formula, space group, system, theory, defect formation energy [eV]
PtSe2, -, "neutral Pt vacancy in a sheet, 36-atom cell, Pt-rich", DFT-PBE, 3.3
Ge5Sn, P3m1, "point defect V_Ge^0 (site 4 of 5), supercell size: 24 atoms, chemical potential limit: Sn-rich", DFT-PBEsol, 2.2